At the r2SCAN+rVV10 level, the band of the antisymmetric C-H stretch of CH3 bonded to In (2 modes per cell) at the reacting site after the step InMe3 → InMe2* + Me* on bare Mo(110) (1.1 nm² cell) (remark: such values missed their lab check in r2SCAN+rVV10; the product may have lower forms) shows a harmonic vibrational frequency of the band's lowest mode of 3123 cm^-1 and a max. harmonic freq. in the band of 3137 cm^-1.